Calculated properties

Calculations on V₄Ni₃ in P6/mmm, #191 with GGA-PBEsol (remark: without LO-TO splitting) yield a highest optical phonon frequency at Γ of 420 cm-1.